Simulation summary

wurtzite CdS [P63mc] (-0.8% uniaxial strain along [11-20]) was studied in WC, where its calculated smallest direct gap equals 1.248 eV. As measured, unstrained CdS (P63mc) has a band gap of 2.4 eV (bulk).
cobalt metal (Co) [Fm3̄m] (uniaxial strain ∥ [110]: -1.5%, transverse dimensions constant) was studied in PW91, where its calculated band gap equals 0.00 eV. Experiment gives unstrained Co (A1, Fm-3m) a band gap of 0 eV (metallic, no gap).